formula  symmetry  case  functional  result
Ir3Si2  P-3m1  -  DFT (r2SCAN)  electronic density of states near the Fermi level (within about 0.2 eV) 0.191 states/eV per atom; unscreened plasma energy averaged over polarisation directions 6.538 eV; unscreened plasma energy in the basal plane 6.808 eV; ω_p ∥ c 5.962 eV; ⟨ρλ⟩ (orientational average) 12.89 10⁻¹⁶ Ω m²; (ρλ)_ab 11.96 10⁻¹⁶ Ω m²
YSi2  P6/mmm  +1.6% uniaxial strain along [0001]  hybrid DFT (HSE06)  electronic density of states near the Fermi level (within about 0.2 eV) 0.593 states/eV per atom; average Fermi velocity 6.652 10⁵ m/s; uniaxial stress σ (positive in tension) 1.335 GPa